First-principles data

r2SCAN meta-GGA gives Ti5InGa4 (space group P4/mmm) a states at the Fermi level of 0.64 per eV per atom. r2SCAN meta-GGA gives Hf1 Mg3 Pt4 (space group Pmma) a states at the Fermi level of 0.25 per eV per atom. r2SCAN meta-GGA gives Au1 Bi1 Pd4 (space group C2/m) a states at the Fermi level of 0.44 per eV per atom. r2SCAN meta-GGA gives La2Rh4Sb3 (space group Cmce) a states at the Fermi level of 0.62 per eV per atom.